First-principles data

Within SOGGA11, Tl3TaSe4 (thallium tantalum selenide) [I-43m] is found to have an enthalpy of formation of -0.6 eV/atom. NaSr2LaS4 [P2/m] was studied in LDA, where its calculated band-gap energy equals 1.5 eV. ordered MoSSe0.5Te0.5 [Cm] was studied in HSE06+D3(BJ) (remark: without LO-TO splitting), where its ω_max(Γ) equals 460 1/cm. NbRuCo2 [P4/mmm] was studied in HSE06, where its calculated band-gap energy equals 0.0 eV. BeCd2Te3 [P3m1] was studied in PBEsol, where its lowest Γ-point phonon frequency excluding acoustic modes (imaginary reported as negative) equals 20.68 1/cm. BaAl2GaSi [I4mm] was studied in r2SCAN+SOC, where its electronic DOS in a window of about ±0.2 eV centered on the Fermi energy equals 0.422 states/eV per atom. Within r2SCAN, LiAg2Al3O6 [C2/m] is found to have a calculated band-gap energy of 2.4 eV. Within r2SCAN, VPd3 [Pm-3m] (+1.6% biaxial strain in the (111) plane) (remark: not the ground state) is found to have an a-axis lattice constant of 3.907 angstrom, a density of 10.31 g/cc, a mean NN distance of 2.740 angstrom, a shortest bond length from Pd to its first coordination sphere of 2.740 angstrom, a longest Pd–neighbour distance in the first coordination sphere of 2.785 angstrom and a relative change in the (111) interplanar spacing of -0.880 %. Within PBEsol, ordered LaHf0.5Zr0.5NO2 [C2] is found to have a lowest Γ-point phonon frequency excluding acoustic modes (imaginary reported as negative) of 81.54 1/cm, an orientationally averaged electronic relative permittivity ε_r,∞ of 6.552 and a long-wavelength index of refraction (isotropic average) of 2.560. Within PBEsol, Ni2CuZn4 [I4/mmm] is found to have an electronic DOS in a window of about ±0.2 eV centered on the Fermi energy of 0.328 states/eV per atom, a shear modulus (VRH average) of 35.46 GPa, a polycrystalline Young's modulus (Hill) of 97.79 GPa, an elastic constant C11 of 141.1 GPa, an elastic constant C12 of 135.2 GPa and an elastic constant C13 of 122.0 GPa. Within LDA, AlSe (aluminum monoselenide) [R3m] is found to have an enthalpy of formation of -0.7 eV/atom. Within vdW-DF3-opt2, NaHTe [P21/m] (remark: without LO-TO splitting) is found to have an ω_max(Γ) of 1946 1/cm. Pd5Ag4 [I4/mmm] was studied in SG4, where its atomic volume equals 15 Å3/atom. TiCuB [Cmcm] (-0.75% biaxial strain in the (001) plane) was studied in r2SCAN (remark: without LO-TO splitting), where its ω_max(Γ) equals 860 1/cm. Ga2O3 (gallium oxide) [Pnnm] was studied in PBEsol, where its Debye temperature Θ_D from the average sound velocity equals 313.9 K. In the lab, Ga2O3 (C2/m) shows a Debye temperature of 738 K. Pt2CuLi [Fm-3m] was studied in HSE06, where its atomic volume equals 13 Å3/atom. Within HSE06, VMnGa [I4mm] is found to have an electronic DOS in a window of about ±0.2 eV centered on the Fermi energy of 0.563 states/eV per atom and a Fermi-surface average of v_F of 4.143 10⁵ m/s. Within r2SCAN+D4, NaCuC2 [P4/mmm] (-0.5% uniaxial strain along [100]) is found to have an energy relative to the unstrained structure of 0.056 meV/atom and a tension-positive uniaxial stress of -0.215 GPa. Ba4Ge3O10 [I4/mmm] (-1.5% uniaxial strain along [110]) was studied in PBEsol+D3, where its calculated band-gap energy equals 0.4 eV. Cs5AuS2Se [P4/mmm] was studied in HLE16, where its orientationally averaged electronic relative permittivity ε_r,∞ equals 2.673 and its long-wavelength index of refraction (isotropic average) equals 1.635. GeSi5 [P3m1] was studied in r2SCAN, where its a-axis lattice constant equals 3.873 angstrom, its unit-cell parameter c equals 9.485 angstrom, its density equals 2.871 g/cc and its mean NN distance equals 2.362 angstrom. Zr2Si3 [Fdd2] was studied in rSCAN, where its electronic DOS in a window of about ±0.2 eV centered on the Fermi energy equals 0.491 states/eV per atom. Within r2SCAN, Al3NAs2 [I-4m2] (-1.5% uniaxial strain along [110]) is found to have an energy relative to the unstrained structure of 1.576 meV/atom and a tension-positive uniaxial stress of -1.862 GPa. Ba2Sc2P2C [I4/mmm] was studied in HISS, where its calculated band-gap energy equals 0.0 eV. KGaGeS4 [I-4] was studied in r2SCAN, where its lowest Γ-point phonon frequency excluding acoustic modes (imaginary reported as negative) equals 76.84 1/cm, its orientationally averaged electronic relative permittivity ε_r,∞ equals 4.501, its long-wavelength index of refraction (isotropic average) equals 2.122 and its n_e − n_o equals -0.058. Within PBEsol, ZnSnCl6 [R-3] is found to have an atomic volume of 23 Å3/atom. LiCuGa2Se3S [Cm] was studied in PET-OMat-S (machine-learned potential), where its S-wave velocity of the polycrystalline material equals 2.390 km/s and its Debye temperature Θ_D from the average sound velocity equals 282.7 K. Rb2NaAgTiSe4 [C222] (at 2 GPa) was studied in optB86b-vdW, where its calculated minimum vertical band gap equals 1.297 eV. TaV4W [F-43m] was studied in PET-OMat-S (machine-learned potential), where its shear modulus (VRH average) equals 78.07 GPa, its polycrystalline Young's modulus (Hill) equals 208.5 GPa, its elastic constant C11 equals 315.2 GPa, its elastic constant C12 equals 158.4 GPa, its elastic constant C44 equals 77.85 GPa and its Poisson's ratio ν_H in the Hill approximation equals 0.335. CsClI6 [R-3m] was studied in PET-MAD-S 1.6 (machine-learned potential), where its enthalpy of formation equals -0.7 eV/atom. TlYTe2 [R3m] was studied in r2SCAN, where its hole effective mass (harmonic mean over directions) equals 0.251 m_0. Within r2SCAN, Cu2SnSTe2 [Cmc2_1] is found to have a maximum zone-centre phonon frequency ω_max of the modelled cell of 272.7 1/cm.